Simulation summary

Zr5Pd6Sn9 (Pnna) by r²SCAN -> formation energy -0.66 eV per atom
LaCdTiNbO7 (011) surface (Imma) by GGA-PBEsol -> surface energy 1.02 J/m²
CeCdF6 (R-3) by r²SCAN -> formation energy -3.37 eV per atom
KMo2O5 (001) surface (Pnma) by r²SCAN -> ionization potential 3.23 eV